DFT results

At the DFT (r2SCAN) level, Pd3CuAu2 in Cmmm shows an interband ε2 (3 eV) of 11 and an interband ε2 (5 eV) of 5.0.